Computed values

| Compound | Symmetry | Case | Theory | Remark | Result |
|---|---|---|---|---|---|
| Cd1 Mg1 Se1 Te1 | P4mm | superlattice, 4/4 stacking | r²SCAN | - | density of states within about 0.4 eV of the Fermi level 0.134 states/eV per atom |
| BaSrMg4Cu2In2 | P4mm | 2 + 2 superlattice | vdW-DF-cx | - | density of states within about 0.4 eV of the Fermi level 0.652 states/eV per atom |
| Ge1 Sn1 Y2 | C2/m | superlattice, 2/2 stacking | r2SCAN+D3(BJ) | - | density of states within about 0.4 eV of the Fermi level 0.484 states/eV per atom |
| Cr1 Mo1 P2 | P$\bar{3}$m1 | superlattice, 3/3 stacking | GGA-PBEsol | - | density of states within about 0.4 eV of the Fermi level 0.546 states/eV per atom |
| Cr3Si-type Nb$_{3}$Pt | - | - | HSE | - | density of states within about 0.4 eV of the Fermi level 0.802 states/eV per atom |
| Co1 Fe1 Mn4 Ni2 | Pmmm | superlattice, 1/1 stacking | GGA-PBEsol | doubtful | density of states within about 0.4 eV of the Fermi level 1.389 states/eV per atom; spin polarisation near the Fermi level 24.14 %; largest spin moment on one atom 1.136 μB |
| Ag2SnAsS4 | P1 | - | r2SCAN+rVV10 | - | density of states within about 0.4 eV of the Fermi level 0.366 states/eV per atom |
| Co1 Nb6 Rh1 | P$\bar{4}$m2 | superlattice, 2/2 stacking | r2SCAN-L | - | density of states within about 0.4 eV of the Fermi level 0.952 states/eV per atom |
| C1 N1 O2 Ti4 | P4/mmm | superlattice, 1/1 stacking | LDA | - | density of states within about 0.4 eV of the Fermi level 0.519 states/eV per atom |
| Hf4 Ru1 W1 | P4/mmm | - | AM05 | - | density of states within about 0.4 eV of the Fermi level 1.253 states/eV per atom |
| S4 V1 Zn2 | I$\bar{4}$ | - | GGA-PBEsol | - | density of states within about 0.4 eV of the Fermi level 0.319 states/eV per atom; spin polarisation near the Fermi level 88.92 %; largest spin moment on one atom 0.976 μB |
| Ir3 Nb2 Ru3 | P$\bar{6}$m2 | superlattice, 1/1 stacking | HSE | - | density of states within about 0.4 eV of the Fermi level 0.656 states/eV per atom |
| Hf1 N2 Ti1 W4 | P4mm | superlattice, 1/1 stacking | GGA-PBEsol | - | density of states within about 0.4 eV of the Fermi level 0.590 states/eV per atom; highest zone-centre vibration of the computed cell 674.6 cm⁻¹ |
| Mo1 Rh2 Ta1 | P4/mmm | superlattice, 1/1 stacking | M11-L | - | density of states within about 0.4 eV of the Fermi level 0.737 states/eV per atom |
| Ca2 Ge1 Lu1 N1 | P4/mmm | - | GGA-PBEsol | - | density of states within about 0.4 eV of the Fermi level 0.085 states/eV per atom; shear modulus (Hill average) 65.60 GPa; Young's modulus (Hill average) 153.6 GPa; elastic constant C11 167.7 GPa; elastic constant C12 14.43 GPa; elastic constant C13 35.94 GPa |
| Cr1 Ti10 V1 | P$\bar{6}$2m | superlattice, 1/1 stacking | TM | - | density of states within about 0.4 eV of the Fermi level 1.387 states/eV per atom; spin polarisation near the Fermi level 12.23 %; largest spin moment on one atom 2.684 μB |
| VZnAl2 | I-4m2 | - | r²SCAN | - | density of states within about 0.4 eV of the Fermi level 0.541 states/eV per atom |
| orthorhombic platinum silicide | Pnma | - | vdW-DF3-opt1 | - | density of states within about 0.4 eV of the Fermi level 0.246 states/eV per atom |
| rock salt cadmium telluride | Fm$\bar{3}$m | - | AM05 | - | density of states within about 0.4 eV of the Fermi level 0.440 states/eV per atom |
| Au1 Cu1 Ga2 La1 | I$\bar{4}$m2 | - | GGA-PBEsol | - | density of states within about 0.4 eV of the Fermi level 0.587 states/eV per atom |
| Ge1 Si1 Y1 | P6/mmm | superlattice, 4/4 stacking | r2SCAN+D3(BJ)+SOC | - | density of states within about 0.4 eV of the Fermi level 0.488 states/eV per atom |
| IrCo4Ni | C2 | - | GGA-PBEsol | doubtful | density of states within about 0.4 eV of the Fermi level 1.375 states/eV per atom |
| Ge1 La4 Si3 | Pmm2 | - | SCAN+rVV10 | - | density of states within about 0.4 eV of the Fermi level 0.754 states/eV per atom |
| CuAgAlFeS4 | P2 | 2 + 2 superlattice | GGA-PBEsol | not the ground state | density of states within about 0.4 eV of the Fermi level 0.473 states/eV per atom; spin polarisation near the Fermi level -12.09 %; largest spin moment on one atom 3.296 μB |
| orthorhombic Ag$_{3}$Sn | - | - | HSE | - | density of states within about 0.4 eV of the Fermi level 0.235 states/eV per atom |
| Fe2 Mg1 Nb1 | Fm$\bar{3}$m | - | LDA | - | density of states within about 0.4 eV of the Fermi level 1.063 states/eV per atom; spin polarisation near the Fermi level -24.45 %; largest spin moment on one atom 0.311 μB |
| Ag1 Hf4 Hg1 N2 | P$\bar{3}$m1 | superlattice, 2/2 stacking | GGA-PBEsol | - | density of states within about 0.4 eV of the Fermi level 0.454 states/eV per atom |
| Co1 Fe1 Mg1 Nb1 | P4/mmm | superlattice, 2/2 stacking | GGA-PBEsol | - | density of states within about 0.4 eV of the Fermi level 0.648 states/eV per atom |
| BaSrAu2P2 | I-4m2 | 1 + 1 superlattice | LDA | - | density of states within about 0.4 eV of the Fermi level 0.301 states/eV per atom |
| C1 Hf4 N2 | I$\bar{4}$m2 | - | GGA-PBEsol | - | density of states within about 0.4 eV of the Fermi level 0.479 states/eV per atom |
| Cu5 Mn2 Ni5 | Pmm2 | superlattice, 1/1 stacking | GGA-PBEsol | not the ground state | density of states within about 0.4 eV of the Fermi level 0.925 states/eV per atom; spin polarisation near the Fermi level -16.74 %; largest spin moment on one atom 3.273 μB |
| FeRuSi4 | Pmma | 2 + 2 superlattice | GGA-PBEsol | - | density of states within about 0.4 eV of the Fermi level 0.358 states/eV per atom |